Computed values

[transition-state theory on r2SCAN+rVV10 with PBEsol's prefactor] single Cu adatom at a close-packed step on vicinal V(110) (remark: this method missed its lab check on barriers; the program warned about an electronic state): per-path rate constant for adatom hopping on the terrace at 25 °C = 2e+07 s⁻¹, per-path rate constant for adatom hopping on the terrace at 100 °C = 1.9e+08 s⁻¹, per-path rate constant for adatom hopping on the terrace at 250 °C = 2.5e+09 s⁻¹, per-path rate constant for adatom hopping on the terrace at 400 °C = 1e+10 s⁻¹
[DD-PBE0 on HSE06 geometries] 4H-SiC (P6₃mc), F_C–Sc_Si complex, 4H polytype, charge +1, spin 1/2, on the hexagonal site of C and the quasi-cubic site of Si, about Cs symmetry, nucleus: Si with 3 C at 1.85 to 1.86 Å, with the most spin (remark: the isotropic part lacks core polarization): isotropic part of the ²⁹Si hyperfine tensor = -181 MHz, silicon-29 dipolar hyperfine coupling constant (A∥ − A_iso)/2 = -57.7 MHz
[r2SCAN+rVV10 + spin-orbit coupling] Pt adatom on free-standing monolayer GaS (remark: such values missed their lab check): (+/0) defect level above the top of the valence band = -0.03 eV, (+/0) defect level below the bottom of the conduction band = 2.83 eV, vacuum-aligned ε(+1/0) = -6.52 eV, (0/-) defect level above the top of the valence band = 2.36 eV, (0/-) defect level below the bottom of the conduction band = 0.45 eV, vacuum-aligned ε(0/-1) = -4.14 eV
[r²SCAN] nitrogen substituting for oxygen near the interface of amorphous HfO₂ on amorphous InGaZn₄O₇, 2.9 Å into the amorphous InGaZn4O7 from interface 2, at a site bonded to 1 Ga + 3 Zn (remark: one site in one model; a metastable level in HSE06; the glass itself may hold the carrier; includes a wider rearrangement of the stack; not converged with the cell's size; its depth differs with its charge; the same calculation in HSE06 missed its lab check): thermodynamic transition level ε(+2/+1) relative to the valence band maximum of amorphous InGaZn₄O₇ = 1.11 eV, thermodynamic transition level ε(+1/0) relative to the valence band maximum of amorphous InGaZn₄O₇ = 1.29 eV
[r2SCAN+rVV10] F-covered AlN(0001) (3 F per 4 topmost Al), surface Al atom (bonded to 3 N; 2.0 Å below the adsorbate-free surface's top heavy atom) beside intact adsorbed HNMe2, coverage 1.00 per nm² (remark: the slab has an unscreened polarization field; a bond of the surface opens): interatomic distance between bonded Al and N atoms = 1.83 Å
[LAK on r2SCAN geometries] amorphous InGaZnO_x (In/Ga/Zn molar ratio 10/1/1), O atom (bonded to 3 In; 2.91 Å from the defect) at an O vacancy (charge +2; the missing O was bonded to 4 In; nearest metals In at 2.1 Å, In at 2.2 Å, In at 2.5 Å, In at 2.6 Å and Zn at 3.4 Å) (remark: such values missed their lab check; a learned potential made the glass): NQCC C_Q for ¹⁷O = 3.03 MHz
[HSE06 on r2SCAN geometries] low-density non-crystalline InGaZnO₄ (mass density 5.24 g/cm³), O atom (neighbours Ga at 1.83 Å (which has 2 O), Zn at 1.87 Å (3 O), Zn at 1.98 Å (4 O); 2.76 Å from the defect) at an O vacancy holding one H (charge 0; as H on metal; the missing O was bonded to 2 Ga and 1 Zn; nearest metals Ga at 2.1 Å, Ga at 2.5 Å, Zn at 2.7 Å, Ga at 3.4 Å and In at 3.4 Å) (remark: not checked against measurements; a learned potential made the glass; this form is never the stable one in HSE06): one-third of the trace of the ¹⁷O hyperfine tensor = -66.0 MHz, smallest-magnitude principal value of the ¹⁷O hyperfine tensor = -48.0 MHz, intermediate-magnitude ¹⁷O A-tensor principal component = -49.0 MHz, oxygen-17 principal hyperfine parameter A of largest magnitude = -102 MHz
[RPBE] monoclinic Al1 Cu1 (C2/m), Nᵢ–V_Al complex, vacancy on the 4i Al site whose nearest neighbor is Cu at 2.50 Å, cell with β = 125° (remark: not checked against measurements; a lower pair with a displaced host atom isn't counted; only metastable, as the same atoms are lower as a pair): formation energy relative to the most stable N site in the extreme Cu-rich limit, where a native defect has zero formation energy = 1.49 eV, formation energy relative to the most stable N site in the extreme Al-rich limit, where a native defect has zero formation energy = 2.28 eV, E_f − E_f,min for N sites at mid-range chemical potentials = 1.89 eV
[LAK ΔSCF on r2SCAN geometries] amorphous In-Ga-Zn oxide (In:Ga:Zn = 2:1:3), defect-free (remark: such values missed their lab check; a learned potential made the glass): Δ⟨E_B(O 1s) − E_B(Ga 2p)⟩ relative to crystalline β-Ga₂O₃, mean of 7 quenched samples = -0.36 eV, lowest of 7 quenched samples, change in the mean E_B(O 1s) − E_B(Ga 2p) relative to crystalline β-Ga₂O₃ = -0.55 eV, shift in mean E_B(O 1s) − E_B(Ga 2p) with respect to crystalline β-Ga₂O₃, largest of 7 quenched samples = -0.20 eV, 1-sigma scatter of the change in the average XPS binding energy difference O 1s − Ga 2p (7 quenched samples) = 0.14 eV, sample-averaged shift (7 quenched samples) in the mean O 1s minus In 3d binding-energy difference, referenced to crystalline In₂O₃ = 0.04 eV, shift of the mean BE(O 1s) − BE(In 3d) versus crystalline In₂O₃, minimum over 7 quenched samples = -0.08 eV
[G0W0@ωB97X-D3(BJ)//ωB97X-D3(BJ)] gaseous EtCOOH, name: propionic acid (remark: not checked against measurements): E_B of occupied level 11 (numbered from the HOMO, degenerate levels grouped) = 22.4 eV, E_B of occupied level 12 (numbered from the HOMO, degenerate levels grouped) = 25.4 eV, E_B of occupied level 13 (numbered from the HOMO, degenerate levels grouped) = 31.7 eV, E_B of occupied level 14 (numbered from the HOMO, degenerate levels grouped) = 34.3 eV
[PBEsol ΔSCF on r2SCAN+rVV10 geometries] α-cristobalite SiO₂(101) with 4.9 Q³ silanols/nm², O atom (in C8H24N4O3Ta; bonded to C, O and Ta) of the adsorbed product of the step O-Ta(NMe2)4* + O3 → O-Ta(NMe2)3(NMeCH2-OOOH)* (earlier: Ta(NMe2)5 binds at O-H and loses NMe2 as HNMe2), coverage 0.61 per nm² (remark: not checked against measurements; the product may have lower forms; less sure, as electrons probably drifted into a level that the hole pulls down): O 1s core-level shift (CLS) from O bonded to O in the free O₃ molecule = -3.00 eV
[r2SCAN on HSE06 geometries] baddeleyite-type HfO₂, W_Hf–Oᵢ complex, charge -1, spin 1/2, about C1 symmetry, nucleus: W with 8 O at 1.96 to 2.33 Å, part of the defect and with the most spin: spin-up minus spin-down electron count in the atom's Voronoi cell = 0.753 electrons
[LAK on r2SCAN geometries] amorphous Ga-Zn oxide (Ga:Zn = 2:1), Ga atom (bonded to 4 O; 3.65 Å from the defect) at an O vacancy (charge +2; the missing O was bonded to 2 Ga and 2 Zn; nearest metals Ga at 2.1 Å, Ga at 2.3 Å, Zn at 2.4 Å, Zn at 2.7 Å and Ga at 3.6 Å) (remark: such values missed their lab check; a learned potential made the glass): ⁷¹Ga C_Q = 14.5 MHz
[r2SCAN+rVV10//rev-vdW-DF2] c-[C(C(CH)(CH₃))CHCHC(CH₃)(O)CHCH]* + O* → c-[C(C(CH)(CH₃))CCHC(CH₃)(O)CHCH]* + OH* on Ru(101̄1) (remark: not checked against measurements): energy of reaction with all species adsorbed separately = 0.19 eV
[CCSD(T)//ωB97X-D3(BJ)] gas-phase dissociative electron attachment e⁻ + ZnEt2(AsH3) → ZnEt(AsH3)⁻ (as loosely held pieces) + C2H5 (remark: not checked against measurements): thermochemical reaction threshold ΔE(0 K) = 2.04 eV
[HISS] near-interface H interstitial in the o-HfO₂(100)/a-SiO₂ stack, 1.9 Å into the amorphous SiO2 from interface 1, bonded to 1 O at charge +1, bonded to 1 Si at charge -1, Fermi level at the VBM of orthorhombic HfO2, against H2 molecules (remark: one site in one model; its depth differs with its charge; not checked against measurements): defect formation energy E_f for q = -1 = 4.97 eV